Computed values

With HSE06 with spin-orbit coupling, we obtain for NaBiS<sub>2</sub> (sodium bismuth sulfide) in I4<sub>1</sub>/amd a HSE06 direct–fundamental gap difference including SOC of 0.00 eV and a spin–orbit lowering of the HSE06 gap E<sub>g</sub> of 0.96 eV.